DFT results

rev-vdW-DF2 predicts that CH3CH2CH2CH3* → CH3CH2CH2CH2* + H* on W(110) has a C-H distance in the transition state (breaking bond) of 1.54 Å, a magnitude of the transition state's imaginary frequency (rigid slab) of 1082 cm-1, a net Bader charge on the adsorbate in the transition state of -0.37 e and a zero-point correction to the forward barrier of -0.16 eV.
rev-vdW-DF2 gives CpH(ads) → Cp(ads) + H(ads) on Ni(111) a C-H distance in the transition state (breaking bond) of 1.42 Å, a magnitude of the transition state's imaginary frequency (rigid slab) of 848 cm-1, a net Bader charge on the adsorbate in the transition state of -0.32 e and a zero-point correction to the forward barrier of -0.14 eV.
rev-vdW-DF2 predicts that the reaction Ru(CH2CHCHCH2)(PhEt)* → Ru(cyclo[C(CHCH3)CHCHCHCHCH])(CH2CHCHCH2)* + H* on Ru(0001) precovered with 0.6 PhEt per nm² (1.59 nm² cell, PhEt: ethylbenzene) has a C-H distance in the transition state (breaking bond) of 1.42 Å, a magnitude of the transition state's imaginary frequency (rigid slab) of 750 cm-1, a net Bader charge on the adsorbate in the transition state of -0.49 e and a zero-point correction to the forward barrier of -0.12 eV.
rev-vdW-DF2 predicts that the bond-breaking step that turns adsorbed CH3CH2CH3 into adsorbed CH3CH2CH2 plus hydrogen adatom on Hf/N-terminated HfN(100) (remark: the program warned about an electronic state) has a C-H distance in the transition state (breaking bond) of 1.60 Å, a magnitude of the transition state's imaginary frequency (rigid slab) of 1104 cm-1, a net Bader charge on the adsorbate in the transition state of -0.61 e and a zero-point correction to the forward barrier of -0.18 eV.
rev-vdW-DF2 predicts that CH3CHCHC(a) → CH2CHCHC(a) + H(a) on the Al-terminated (001) face of θ-CuAl2 has a C-H distance in the transition state (breaking bond) of 2.02 Å, a magnitude of the transition state's imaginary frequency (rigid slab) of 165 cm-1, a net Bader charge on the adsorbate in the transition state of -2.34 e and a zero-point correction to the forward barrier of -0.14 eV.
rev-vdW-DF2 gives the reaction CH3CH2CH2CH* → CH3CH2CH2C* + H* on Al/Sc-terminated Al3Sc(111) a C-H distance in the transition state (breaking bond) of 1.71 Å, a magnitude of the transition state's imaginary frequency (rigid slab) of 1001 cm-1, a net Bader charge on the adsorbate in the transition state of -1.95 e and a zero-point correction to the forward barrier of -0.17 eV.
rev-vdW-DF2 gives CH3C(C)CH2* → CH3C(C)CH* + H* on Rh(111) a C-H distance in the transition state (breaking bond) of 1.58 Å, a magnitude of the transition state's imaginary frequency (rigid slab) of 795 cm-1, a net Bader charge on the adsorbate in the transition state of -0.37 e and a zero-point correction to the forward barrier of -0.14 eV.
rev-vdW-DF2 predicts that CH3CH2CH(ads) → CH3CH2C(ads) + H(ads) on Al-terminated Al3Ta(110) has a C-H distance in the transition state (breaking bond) of 1.74 Å, a magnitude of the transition state's imaginary frequency (rigid slab) of 710 cm-1, a net Bader charge on the adsorbate in the transition state of -2.05 e and a zero-point correction to the forward barrier of -0.15 eV.
rev-vdW-DF2 gives the bond-breaking step that turns adsorbed C2H5 into adsorbed CH3CH plus hydrogen adatom on Si/Ti-terminated Ti5Si3(0001) (remark: the program warned about an electronic state; the barrier may be too low, as DFT didn't follow the whole path) a C-H distance in the transition state (breaking bond) of 1.96 Å, a magnitude of the transition state's imaginary frequency (rigid slab) of 553 cm-1 and a zero-point correction to the forward barrier of -0.17 eV.
rev-vdW-DF2 predicts that cyclo[CH2CH2CH2CH2CH2]* → cyclo[CH2CH2CH2CH2CH]* + H* on Mo(110) has a C-H distance in the transition state (breaking bond) of 1.54 Å, a magnitude of the transition state's imaginary frequency (rigid slab) of 811 cm-1, a net Bader charge on the adsorbate in the transition state of -0.39 e and a zero-point correction to the forward barrier of -0.17 eV.
rev-vdW-DF2 gives the elementary step CH3CH* → CH3C* + H* on the Al-terminated (110) surface of γ-TiAl a C-H distance in the transition state (breaking bond) of 1.65 Å, a magnitude of the transition state's imaginary frequency (rigid slab) of 925 cm-1, a net Bader charge on the adsorbate in the transition state of -1.99 e and a zero-point correction to the forward barrier of -0.15 eV.
rev-vdW-DF2 gives Ir(CH2CHCH2)(CO)3* → Ir(CH2CCH2)(CO)3* + H* on Ir(211) (remark: it probably has a faster way to split) a C-H distance in the transition state (breaking bond) of 1.44 Å, a magnitude of the transition state's imaginary frequency (rigid slab) of 602 cm-1, a net Bader charge on the adsorbate in the transition state of -0.35 e and a zero-point correction to the forward barrier of -0.08 eV.
rev-vdW-DF2 gives the reaction acac* → CH3C(O)CHC(CH2)O* + H* on Sc/Si-terminated ScSi(010) (axes c < a < b) (acac: acetylacetonate) (remark: the program warned about an electronic state) a C-H distance in the transition state (breaking bond) of 1.61 Å, a magnitude of the transition state's imaginary frequency (rigid slab) of 961 cm-1, a net Bader charge on the adsorbate in the transition state of -1.90 e and a zero-point correction to the forward barrier of -0.14 eV.
rev-vdW-DF2 predicts that CH3C(CH)N(ads) → CH2C(CH)N(ads) + H(ads) on Si-terminated CoSi2(111) has a C-H distance in the transition state (breaking bond) of 1.73 Å, a magnitude of the transition state's imaginary frequency (rigid slab) of 886 cm-1, a net Bader charge on the adsorbate in the transition state of -2.01 e and a zero-point correction to the forward barrier of -0.19 eV.
rev-vdW-DF2 gives the breakup of surface-bound CH3NCH into surface-bound CH3NC and H fragments on (021)-oriented, Si-terminated C49 TiSi2 (crystal axes chosen so that a < c < b) a C-H distance in the transition state (breaking bond) of 1.59 Å, a magnitude of the transition state's imaginary frequency (rigid slab) of 929 cm-1, a net Bader charge on the adsorbate in the transition state of -2.01 e and a zero-point correction to the forward barrier of -0.17 eV.
rev-vdW-DF2 gives the bond-breaking step that turns adsorbed CH3CH2CH2 into adsorbed CH3CHCH2 plus hydrogen adatom on N/Ti-terminated TiN(100) a C-H distance in the transition state (breaking bond) of 1.84 Å, a magnitude of the transition state's imaginary frequency (rigid slab) of 523 cm-1, a net Bader charge on the adsorbate in the transition state of -0.51 e and a zero-point correction to the forward barrier of -0.15 eV.
rev-vdW-DF2 gives cyclo[CCHCH2CHCHCHCHCH]* → cyclo[CCCH2CHCHCHCHCH]* + H* on Cu(111) a C-H distance in the transition state (breaking bond) of 1.69 Å, a magnitude of the transition state's imaginary frequency (rigid slab) of 1079 cm-1, a net Bader charge on the adsorbate in the transition state of -0.75 e and a zero-point correction to the forward barrier of -0.18 eV.
rev-vdW-DF2 gives the reaction Co(EtCp)2* → Co(cyclo[C(CHCH3)CHCHCHCH])(EtCp)* + H* on Al/Co-terminated CoAl(110) a C-H distance in the transition state (breaking bond) of 1.44 Å, a magnitude of the transition state's imaginary frequency (rigid slab) of 844 cm-1, a net Bader charge on the adsorbate in the transition state of -0.13 e and a zero-point correction to the forward barrier of -0.11 eV.
rev-vdW-DF2 gives the reaction CH3O* → HCHO* + H* on Al-terminated RuAl(100) (remark: a structure isn't fully relaxed) a C-H distance in the transition state (breaking bond) of 3.03 Å, a magnitude of the transition state's imaginary frequency (rigid slab) of 114 cm-1, a net Bader charge on the adsorbate in the transition state of -1.35 e and a zero-point correction to the forward barrier of -0.19 eV.
rev-vdW-DF2 predicts that the reaction CH3CH2CH2* → CH3CH2CH* + H* on Al-terminated Al3Ti(110) has a C-H distance in the transition state (breaking bond) of 1.70 Å, a magnitude of the transition state's imaginary frequency (rigid slab) of 791 cm-1, a net Bader charge on the adsorbate in the transition state of -1.71 e and a zero-point correction to the forward barrier of -0.19 eV.
rev-vdW-DF2 predicts that the bond-breaking step that turns adsorbed CH3CCH into adsorbed CH2CCH plus hydrogen adatom on Al/Ir-terminated IrAl(110) has a C-H distance in the transition state (breaking bond) of 1.58 Å, a magnitude of the transition state's imaginary frequency (rigid slab) of 786 cm-1, a net Bader charge on the adsorbate in the transition state of -0.85 e and a zero-point correction to the forward barrier of -0.14 eV.
rev-vdW-DF2 predicts that scission of CH3NH2* into CH2NH2* and H* on the (011) face of PtSi terminated by Si (axes b < a < c) (remark: the barrier may be too low, as DFT didn't follow the whole path; a much lower path may exist) has a C-H distance in the transition state (breaking bond) of 2.09 Å, a magnitude of the transition state's imaginary frequency (rigid slab) of 37 cm-1, a net Bader charge on the adsorbate in the transition state of -0.04 e and a zero-point correction to the forward barrier of -0.19 eV.
rev-vdW-DF2 gives the reaction CHNH* → CNH* + H* on Si-terminated TiSi(210) (axes b < c < a) a C-H distance in the transition state (breaking bond) of 1.52 Å, a magnitude of the transition state's imaginary frequency (rigid slab) of 874 cm-1, a net Bader charge on the adsorbate in the transition state of -1.08 e and a zero-point correction to the forward barrier of -0.20 eV.
rev-vdW-DF2 predicts that the reaction cyclo[C(CH2CH3)CH2CH2CH2CH]* → cyclo[C(CH2CH3)CH2CH2CHCH]* + H* on Al/Ni-terminated NiAl(110) has a C-H distance in the transition state (breaking bond) of 1.70 Å, a magnitude of the transition state's imaginary frequency (rigid slab) of 919 cm-1, a net Bader charge on the adsorbate in the transition state of -0.22 e and a zero-point correction to the forward barrier of -0.17 eV.